Computed values

Within PBE+D3(BJ), a zinc blende GaSb(1 1 0) slab (6.4 Å thick) (remark: doubtful: it includes the strain energy of another functional's geometry) is found to have a surface energy σ of 0.70 J/m^2.